Q: What does learned potential, on a structure that it relaxed and DFT didn't give for the (001) surface of Hf2Os3Ga2 (space group I4/mmm) (slab: large)?
A: The ML-potential ΔE<sub>ads</sub>(CO) on the ML-relaxed, not DFT-relaxed, structure is -0.63 eV.

Task: estimate the learned potential, on a structure that it relaxed and DFT didn't result for the (111) surface of RhInSn (space group F-43m).
Answer: ML-potential ΔE<sub>ads</sub>(CO) on the ML-relaxed, not DFT-relaxed, structure -1.21 eV

Task: estimate the learned potential, on a structure that it relaxed and DFT didn't result for the (0001) face of trigonal lanthanum iridium chloride La2IrCl2 (space group P-3m1) (slab: large).
Answer: ML-potential ΔE<sub>ads</sub>(CO) on the ML-relaxed, not DFT-relaxed, structure -0.09 eV

Q: What does learned potential, on a structure that it relaxed and DFT didn't give for the (0001) surface plane of trigonal intermetallic MgIr<sub>2</sub>Sn<sub>2</sub> (space group P-3m1)?
A: The ML-potential ΔE<sub>ads</sub>(CO) on the ML-relaxed, not DFT-relaxed, structure is -1.40 eV.

Task: estimate the learned potential, on a structure that it relaxed and DFT didn't result for the (001) surface plane of orthorhombic intermetallic Ru<sub>2</sub>TiAl (space group Pmma).
Answer: ML-potential ΔE<sub>ads</sub>(CO) on the ML-relaxed, not DFT-relaxed, structure -1.83 eV

Q: What does learned potential, on a structure that it relaxed and DFT didn't give for the (110) surface plane of cubic intermetallic MgIrAl<sub>2</sub> (space group Fm-3m)?
A: The ML-potential ΔE<sub>ads</sub>(CO) on the ML-relaxed, not DFT-relaxed, structure is -1.22 eV.

Q: What does learned potential, on a structure that it relaxed and DFT didn't give for the (031) surface plane of orthorhombic nickel iridium germanide (NiIr<sub>2</sub>Ge<sub>6</sub>) (space group Immm)?
A: The ML-potential ΔE<sub>ads</sub>(CO) on the ML-relaxed, not DFT-relaxed, structure is -0.95 eV.

Q: What does learned potential, on a structure that it relaxed and DFT didn't give for the (001) surface of TiRu2Al2 (space group I4/mmm)?
A: The ML-potential ΔE<sub>ads</sub>(CO) on the ML-relaxed, not DFT-relaxed, structure is -0.49 eV.

Task: estimate the learned potential, on a structure that it relaxed and DFT didn't result for the (11-20) surface plane of trigonal intermetallic Ti<sub>2</sub>Co<sub>3</sub>Ga (space group P-3m1).
Answer: ML-potential ΔE<sub>ads</sub>(CO) on the ML-relaxed, not DFT-relaxed, structure -1.77 eV

Q: What does learned potential, on a structure that it relaxed and DFT didn't give for the (001) surface plane of tetragonal ruthenium iridium aluminum silicide (RuIr<sub>2</sub>Al<sub>2</sub>Si) (space group P4mm)?
A: The ML-potential ΔE<sub>ads</sub>(CO) on the ML-relaxed, not DFT-relaxed, structure is -1.23 eV.